Calculated properties

| crystal | case | method | remark | stable charge across the gap of β-Ga2O3 [e] |
|---|---|---|---|---|
| V_O near the a-Al₂O₃/β-Ga₂O₃(-201) interface | at a depth of 1.0 Å in amorphous Al₂O₃ from interface 2, 3-fold coordinated by Al | HISS | one site in one model; shallow levels aren't counted; a lower structure may be missing | 2 |